Calculated properties

HgZnSSe (P3m1), neutral S vacancy (site 2 of 4), 48-atom cell, from the pure elements by RPBE (remark: doubtful: it includes the strain energy of another functional's geometry) => energy of formation 1.28 eV
TiTaC (Imma), neutral Ta interstitial, 24-atom cell, from the pure elements by r2SCAN meta-GGA => energy of formation 8.35 eV
trigonal TaMoS₂Se₂ (P3m1), Va_Ta× defect, 24-atom cell, from the pure elements by PBE+D3(BJ) => energy of formation 4.38 eV
monoclinic Sc₃InGa₂N₆ (Cm), Sc_Ga× defect (site 1 of 2), 24-atom cell, from the pure elements by r2SCAN meta-GGA => energy of formation -4.03 eV
tetragonal ordered Ga₀.₅Al₀.₅P (P4̄m2), Hᵢ× defect, 32-atom cell, from the pure elements by PBE+D3(BJ) (remark: doubtful: it includes the strain energy of another functional's geometry) => energy of formation 1.93 eV
rhombohedral ordered Cd₀.₅Zn₀.₅Te (R3m), Va_Cd× defect, 28-atom cell, from the pure elements by GGA-PBE => energy of formation 2.34 eV
hexagonal CrSe₂ (P6₃/mmc), Bᵢ× defect, under +1% of biaxial strain in the (0001) plane, 24-atom cell, Se-rich by rev-vdW-DF2 => energy of formation 1.80 eV
rhombohedral ZrSiC₂ (R3m), Va_Si× defect, 28-atom cell, from the pure elements by LAK (remark: doubtful: it includes the strain energy of another functional's geometry) => energy of formation 6.47 eV
trigonal Ga₄TeSeS₂ (P3m1), Va_S× defect (site 1 of 2), 32-atom cell, from the pure elements by PBE+D3(BJ) => energy of formation 3.35 eV
SnSi7 (Cmm2), neutral Si vacancy (site 3 of 5), 24-atom cell, Sn-rich by revPBE (remark: doubtful: it includes the strain energy of another functional's geometry) => energy of formation 3.28 eV
monoclinic GaB₂As₃ (Cm), Va_As× defect (3-fold site), 30-atom cell, from the pure elements by PET-MAD-S 1.6 (machine-learned potential) => energy of formation 2.86 eV
trigonal HfZrSe₃Te (P3m1), Va_Se× defect (site 3 of 3), 24-atom cell, from the pure elements by rev-vdW-DF2 => energy of formation 3.67 eV
rhombohedral MgScAlO₄ (R3m), Sc_Mg× defect, 28-atom cell, from the pure elements by GGA-PBEsol => energy of formation 0.59 eV
trigonal LiInTe₂ (P3m1), Va_Te× defect (next to 1 In and 3 Li), 36-atom cell, from the pure elements by GGA-PBEsol => energy of formation 0.78 eV
C49-TiSi₂, Hᵢ× defect, 30-atom cell, Si-rich by GGA-PBE (remark: doubtful: it includes the strain energy of another functional's geometry) => energy of formation 1.15 eV
tetragonal NaS₂ (I4̄2d), Va_Na× defect (4-fold site), 24-atom cell, Na-rich by GGA-PBE => energy of formation 2.70 eV
Sc2In2GaN5 (R3m), neutral N interstitial, 30-atom cell, from the pure elements by GGA-PBEsol => energy of formation 2.83 eV
HfTiO4 (P21), neutral O vacancy (site 3 of 4), 24-atom cell, from the pure elements by vdW-DF (remark: doubtful: it includes the strain energy of another functional's geometry) => energy of formation 5.81 eV
Li11Mg (P-6m2), neutral Li vacancy (site 2 of 6), 48-atom cell, Li-rich by WC (remark: doubtful: it includes the strain energy of another functional's geometry) => energy of formation 0.49 eV
trigonal GaAl₅Sb₆ (P3m1), Sbᵢ× defect, 36-atom cell, from the pure elements by r2SCAN meta-GGA => energy of formation 3.44 eV
MgCdZnO3 (Imm2), neutral H interstitial, 30-atom cell, from the pure elements by LAK (remark: doubtful: it includes the strain energy of another functional's geometry) => energy of formation 0.90 eV
ZnF2 (Pbcn), neutral Zn vacancy, 24-atom cell, F-rich by r2SCAN+rVV10 (remark: doubtful: it includes the strain energy of another functional's geometry) => energy of formation 0.81 eV
trigonal Ge₇C (P3m1), C_Ge× defect (site 3 of 7), 32-atom cell, C-rich by PET-MAD-S 1.6 (machine-learned potential) => energy of formation 2.34 eV
monoclinic Pd₂Ni₂GeSi₃ (Pm), Geᵢ× defect, 32-atom cell, from the pure elements by vdW-DF-cx (remark: doubtful: it includes the strain energy of another functional's geometry) => energy of formation 2.27 eV